## SiC (P4_2/mnm), uniaxially strained by -2% along [100]
r2SCAN meta-GGA results
strain energy: 4.685 meV atom⁻¹
uniaxial stress σ (positive in tension): -6.853 GPa

## Ti6O (P-31m), uniaxially strained by +2% along [11-20]
GFN1-xTB (tight binding) results
strain energy: 3.413 meV atom⁻¹
uniaxial stress σ (positive in tension): 3.056 GPa